First-principles data

| Formula | Symmetry | Case | Functional | Remark | Electron effective mass [electron masses] |
|---|---|---|---|---|---|
| BaAl2TiO6 | P4/mmm | on the lattice of BaAl2HfO6 | LAK | - | 1.13 |
| monoclinic Sc5GaN6 | C2/m, monoclinic | - | HSE06 | doubtful | 0.31 |
| tetragonal Rb2MoOCl5 | I4mm, tetragonal | (110) in-plane biaxial strain of +1% | OFR2 | doubtful | 2.03 |
| orthorhombic ScOBr | Pmmn, orthorhombic | - | rVV10 | doubtful | 1.65 |
| trigonal Ga2AlP3 | P3m1, trigonal | - | PBEsol | - | 0.37 |
| IrSeF | P3m1 | - | r²SCAN+rVV10 | doubtful | 1.62 |
| rhombohedral La2PbHfO6 | R3, rhombohedral | - | TASK | - | 2.81 |
| tetragonal Ta4Ir5Bi5 | I-4, tetragonal | - | r2SCAN | doubtful: two programs disagree under PBEsol | 0.81 |
| rhombohedral Li7TaO6 | R3, rhombohedral | - | r²SCAN-L | doubtful | 2.66 |
| NaZnAsO4 | I-4 | - | MVS | - | 0.45 |
| MgCdZn4O6 | P3m1 | - | HSE06 | - | 0.29 |
| tetragonal Ca3SnO5 | I4/mcm, tetragonal | - | LDA | - | 0.39 |
| monoclinic C4H9NO4Se | Pc, monoclinic | - | r²SCAN+D3(BJ) | - | 2.67 |
| BaTiSe3 | P3m1 | on the lattice of BaTiS3 | LAK | - | 0.92 |
| orthorhombic Ba2In2O5 | Ima2, orthorhombic | uniaxially strained by +1% along [010] | r2SCAN | - | 0.27 |
| GaNbO4 | Pnc2 | - | PBEsol | doubtful | 1.47 |
| tetragonal LiCa2CuO4 | P4/mmm, tetragonal | - | r2SCAN | - | 1.22 |
| ZnHF | Pmn21 | - | WC | - | 0.32 |
| tetragonal ZnGaAlSe4 | I-4, tetragonal | - | r2SCAN | - | 0.19 |
| RbAgC2 | P42/mmc | - | r2SCAN | - | 0.41 |
| Sr2LiAgP2 | Pmm2 | - | HSE06 | doubtful | 0.66 |
| rhombohedral Sc6WO12 | R-3, rhombohedral | (0001) in-plane biaxial strain of +2.4% | r2SCAN | doubtful | 5.17 |
| monoclinic S | P21/c, monoclinic | - | rev-vdW-DF2 | doubtful | 1.56 |
| tetragonal GeS2 | P42/nmc, tetragonal | - | PBEsol+D3(BJ) | doubtful: it relaxed to a cell whose proportions differ from the given one's by over 8% | 0.20 |